crystal & case & method & remark & result \\
\hline
(2,4-dimethylpentadienyl)(ethylcyclopentadienyl)ruthenium adsorbed on Si(100)-(2×1), with one OH and one H on each dimer, and every OH on the same side of the row & not dissociated, surface concentration 0.85E14 cm-2 & rev-vdW-DF2//r²SCAN+rVV10 & not checked against measurements & adsorption energy (negative if bound) -0.87 eV \\
Ge-Si bond oxidation in an aqueous medium with HO$_2$⁻ as the oxidant (SiGe represented by a Ge(SiH$_3$)$_2$F-SiH$_3$ cluster) & 1 M etchant, +3 explicit H2O, multi-step oxidation & ωB97M-V/C-PCM//B3LYP-D4 & this method missed its lab check & Gibbs energy of the reactant complex relative to the separated reactants (25 °C) 6.9 kJ/mol; Gibbs energy of the first intermediate relative to the separated reactants (with the bond whole, 25 °C) -24.2 kJ/mol; Gibbs energy of the second transition state relative to the separated reactants (Ge-Si breaks, 25 °C) 3.4 kJ/mol; Gibbs energy of the second intermediate relative to the separated reactants (with the bond broken and nothing in its place, 25 °C) -28.8 kJ/mol; Gibbs energy of the third transition state relative to the separated reactants (Ge-O forms and O-O breaks, 25 °C) 4.8 kJ/mol; Gibbs energy of the product complex relative to the separated reactants (25 °C) -468.1 kJ/mol \\
gaseous SiI3⁻ & singlet, anion of: triiodosilyl radical & ωB97X-D3(BJ) & - & harmonic wavenumber (mode 1 of 6 in ascending order) 67 cm-1; harmonic wavenumber (mode 2 of 6 in ascending order) 67 cm-1; harmonic wavenumber (mode 3 of 6 in ascending order) 95 cm-1; harmonic wavenumber (mode 4 of 6 in ascending order) 303 cm-1; harmonic wavenumber (mode 5 of 6 in ascending order) 303 cm-1; harmonic wavenumber (mode 6 of 6 in ascending order) 320 cm-1 \\
Ru(PhEt)(chd) adsorbed on Ru(0001) precovered with 0.6 PhEt per nm² & 1.59 nm² cell, PhEt: ethylbenzene, chd: 1,3-cyclohexadiene & rev-vdW-DF2 & - & shortest bond from adsorbate C to surface Ru 2.21 Å; longest C-C bond length within the adsorbate 1.54 Å; longest Ru-C bond length within the adsorbate 2.34 Å \\
gaseous Cu(vtms) & name: (vinyltrimethylsilane)copper & ωB97M-V without VV10//ωB97X-D3(BJ) & - & dipole moment 3.18 D \\
the gas-phase ion-pair formation e⁻ + SnCl2(NHMe2) → SnCl(NHMe2)⁺ + Cl⁻ + e⁻ & - & ωB97M-V//ωB97X-D3(BJ) & not checked against measurements & thermochemical threshold energy at 0 K 6.59 eV \\
α-cristobalite SiO$_2$(101) with a single-silanol density of 4.9 nm⁻² & band of the Si-O stretch of OH bonded to Si (mixed with the bend of OH bonded to Si; motion of the slab's own bonds; 4 modes per cell) at the reacting site before the step O-H* + HfCp(NMe2)3 → O-Hf(C5H5)(NMe2)2* + HNMe2, 1.6 nm² per periodic cell & r²SCAN+rVV10 & not checked against measurements & infrared intensity (per cell, field normal to the surface) 470 km/mol \\
product complex for the gas-phase ligand-exchange reaction GaF$_3$ + BCl$_3$ → GaClF$_2$ + BCl$_2$F & singlet spin state & ωB97X-D3(BJ) & - & B-F distance (bond that the reaction forms) 1.31 Å; B-F Mayer bond order (bond that the reaction forms) 1.30 \\
lone vanadium atom on a free-standing one-layer 1T-SnS$_2$ membrane with two S vacancies, one in each face and as near each other as possible & - & r²SCAN+rVV10 & this method missed its lab check; may not be converged & energy relative to the free atom (at the transition state for passing through) -3.81 eV; energy relative to bulk V (at the transition state for passing through) 1.10 eV; energy relative to an adatom on the pristine sheet (at the transition state for passing through) 0.70 eV \\
solid Ga(C5H10NOS)(Et)2 (C5H10NOS has SMILES CCN(CC)C(=O)[S-]) & hypothetical P21/c molecular crystal with 4 formula units in the primitive cell, packing taken from the In analog & PBE0-D4//rev-vdW-DF2 & the same calculation in rev-vdW-DF2 missed its lab check on differences between like compounds & static sublimation energy (no vibrations) 98.0 kJ/mol; sublimation enthalpy at 298 K (estimated as the static energy minus 2RT) 93.1 kJ/mol; D4 dispersion part of the static sublimation energy 115.5 kJ/mol \\
aqueous acid–base equilibrium [CrO$_2$(OH)$_2$] ⇌ H⁺ + [CrO$_3$(OH)]⁻ & - & ωB97M-V/SMD//B3LYP-D4 with 12 explicit outer waters & this method missed its lab check; the method's mean absolute error on like measurements is 1.6 log units; a species often fell apart among outer waters & pKa at 25 °C -2.1; standard Gibbs energy of reaction at 25 °C -12.2 kJ/mol \\
bare Mo(110) & MoOF4 adsorbed on a full inhibitor layer of acetylacetone (enol) (bound by Hacac → C5H7O2* + ½ H2; 3.3 per nm²), less one molecule per cell,, 1.54 nm² cell, gas at 10 Pa & transition-state theory on r²SCAN+rVV10 & not checked against measurements; with estimated vibrations & log10 of the equilibrium fractional coverage by the intact molecule, ignoring reactions (400 °C) 0.0 \\
fluorinated monoclinic HfO$_2$(-111) with a surface F density of 18.3 × 10¹⁴ cm⁻² & surface Hf atom (bonded to 4 F and 4 O; 2.2 Å below the adsorbate-free surface's top heavy atom) beside intact adsorbed hexafluoroacetylacetone (enol), 0.76 nm⁻² coverage & HSE06 ΔSCF on r²SCAN+rVV10 geometries & its lab check passed, but had no case like this; the surface is metastable, as it has a lower form; a bond of the surface opens; less sure for a transition metal in a compound & core-level Hf 4f7/2 binding-energy shift (relative to the substrate's own line) 1.13 eV \\
gas-phase dissociation of the loosely bound C$_2$H$_5$Br⁻ complex into CH$_2$Br⁻ and CH$_3$ & parent molecule: bromoethane & ωB97M-V//ωB97X-D3(BJ) & not checked against measurements & dissociation energy at 0 K 3.44 eV \\
Si dangling bond with two C back-bonds and one N back-bond near the nitridated SiO$_2$/4H-SiC(11-20) interface & 0.6 Å into the 4H-SiC from interface 2, total charge 0, reaction: Si• + H2O → Si-OH + H & r²SCAN+rVV10 & one path at one site in one model; the bonds that change differ from those named; an end point may not be fully relaxed; the reactants have a lower arrangement; not checked against measurements & energy of the initial state relative to the neutral dangling bond alone and H2O in the gas -0.41 eV \\
a shorted capacitor of wurtzite ZnO (0001) between Nb-ended NbN(111) electrodes & 8 cation planes thick, rock-salt NbN strained to fit the film, single domain & LDA on r²SCAN+rVV10 geometries & not checked against measurements; an interface reacted; carriers spilled into the film in r2SCAN+rVV10, so barriers and fields reflect a pinned band edge, not the interface & out-of-plane electric field in the film (negative if it opposes the polarization) 4.1 MV/cm \\
P42/nmc ZrO$_2$ containing 6.25 cation% La, compensating O vacancies on 1.56% and further uncompensated O vacancies on 1.56% of the O sites & stress-free, Zr$_{30}$La$_2$O$_{62}$ SQS supercell, one configuration & HSE06 & the same calculation in r2SCAN+rVV10 missed its lab check; the tetragonal cell is distorted, and is tetragonal only on average & mean static permittivity (at fixed strain) 51.0; lowest principal static permittivity (at fixed strain) 21.5; middle principal static permittivity (at fixed strain) 51.0; highest principal static permittivity (at fixed strain) 80.7 \\
amorphous InGaZnO4 (cooled at 3 K/ps) & Ga atom (bonded to 4 O at 1.83 to 1.86 Å), defect-free, quenched sample 5 & r²SCAN with semicore states & such values missed their lab check; a learned potential made the glass; the sign means little, as η is near 1 & quadrupole coupling C_Q of ⁷¹Ga 11.5 MHz \\
MoI$_4$* + Si* -> MoI$_3$* + SiI* step on the Si-terminated tetragonal MoSi$_2$(112) slab & - & optB88-vdW//rev-vdW-DF2 & the same calculation in rev-vdW-DF2 missed its lab check; a lower path, on which other bonds change too, may exist & activation barrier from the separately adsorbed reactants 0.90 eV \\
pair of neutral Hf and Pt atoms in vacuum & head-on impact, CM-frame energies, lowest electronic state obtained & scalar-relativistic PBE0 & not checked against measurements; lacks spin-orbit coupling, which matters here & distance of closest approach (at 1 eV) 1.763 Å; distance of closest approach (at 3 eV) 1.715 Å; distance of closest approach (at 10 eV) 1.604 Å; distance of closest approach (at 30 eV) 1.437 Å; distance of closest approach (at 100 eV) 1.207 Å \\
B1 ZrN & cell and coordinates from the r²SCAN meta-GGA & LAK & - & product ρλ of resistivity and mean free path (constant mean free path) 6.70 ×10⁻¹⁶ Ω m² \\
*SiHI → *SiH + *I on t-WSi$_2$(112) (tetragonal phase, Si-terminated) & - & r²SCAN+rVV10//rev-vdW-DF2 & the same calculation in rev-vdW-DF2 missed its lab check; no saddle was found on the path & energy of the proposed path's top above the adsorbed reactant 0.17 eV \\
rutile-phase TiO$_2$ with 1 substitutional Zr on the Ti sublattice per 8-formula-unit supercell & strained (101) film, lattice-matched in plane to RuO$_2$, P-1 structure & r²SCAN+rVV10 & not checked against measurements; for one orientation of the dopants & share of O in the valence band edge 0.98; share of Ti in the conduction band edge 0.94; share of O in the conduction band edge 0.05 \\
clean α-Al$_2$O$_3$(0001) & surface O atom (bonded to 5 Al; 2.2 Å below the adsorbate-free surface's top heavy atom; one of 2 alike) beside reacted AlHMe2 (split into CH3Al (on O), H (on Al) and CH3 (on Al)), 0.73 nm⁻² coverage & r²SCAN+rVV10 & other products may be lower & shortest bond length O-Al 1.86 Å; longest bond length O-Al 2.12 Å \\
*Mo(NH$_2$)F$_6$ → *MoF$_6$ + *NH$_2$ on β-Mo$_2$N(001) (Mo/N-terminated) & - & r²SCAN+rVV10//rev-vdW-DF2 & the same calculation in rev-vdW-DF2 missed its lab check; may include the slab's own magnetism; the barrier may be too low, as DFT didn't follow the whole path & activation barrier from the adsorbed reactant 0.41 eV \\
OH-terminated m-ZrO$_2$(-111) (4.5 bridging OH nm⁻²) & N atom (bonded to O of the surface) of reacted NF3 (split into NO (with O from the slab, with no bond to the surface) and 3 × F (on Zr)), 0.75 nm⁻² coverage & r²SCAN+rVV10 & other products may be lower & bond length N-O (to the surface) 1.10 Å; height above the adsorbate-free surface's top heavy atom 1.4 Å \\
orthorhombic Pca2_1 Hf$_{0.5}$Zr$_{0.5}$O$_2$ with Y and Sc on 6.25% and 6.25% of the cation sites and compensating V_O on 3.12% of the O sites & stress-free, Hf$_{14}$Zr$_{14}$Y$_2$Sc$_2$O$_{62}$ SQS supercell, one configuration & HSE06 & not checked against measurements; the polar phase is strongly distorted & calculated band gap (counting any defect levels) 5.40 eV \\
fourth transition state in the aqueous cleavage of the Si-O bond of Si(OH)3-OTi(OH)3 (a cluster model of a silicate of Ti) by HF with H3O⁺ & 3 further explicit waters, etchant at 1 mol/L, its parts already together, associative path; at this point: Si-O breaks and H transfer & ωB97M-V/SMD//B3LYP-D4 & - & Si-O Wiberg bond order (bond to the leaving group) 0.40; intrinsic atomic orbital charge on the central Si 1.94 e; intrinsic atomic orbital charge on the leaving O -0.79 e \\
asymmetric CSL boundary of fcc Cu with an O interstitial, Σ75, 52.2°, (3 -4 0)/(2 -11 10) & site ranked 31 of 96 by stability with a machine-learned interatomic potential (1 = most stable), 1.04 solute atoms/nm² & r2SCAN & not checked against measurements & segregation energy from its most stable site in bulk Cu (negative if bound) -0.81 eV \\
ClF$_3$ at the H-terminated 4H-SiC(0001) surface, one H atom per topmost Si & coverage 1.02 per nm², reacted: split into FCl (unbound) and 2 × F (on Si), 2 Cl-F bonds opened & rev-vdW-DF2//r²SCAN+rVV10 & not checked against measurements; other products may be lower & reactive adsorption energy from the gas (negative if exothermic) -6.50 eV \\
reactant complex of the gas-phase ligand exchange Ni(CH2CHCH2)Cp + AlI3 → NiCpI + Al(CH2CHCH2)I2 & singlet spin state & r²SCAN-D4//ωB97X-D3(BJ) & not checked against measurements & enthalpy at 298 K relative to the separated reactants -46.0 kJ/mol \\
L12 YPd$_3$ & cell and coordinates from the r²SCAN meta-GGA & HSE06 & - & mean Fermi velocity 8.89 ×10⁵ m/s \\